tetragonal Y5Pd2Au [P4/ncc, #130] was studied in r²SCAN, where its E_f equals -0.70 eV per atom.
Within r²SCAN, rhombohedral Sc6Ti7N12 [R-3, #148] is found to have an E_f of -1.99 eV per atom.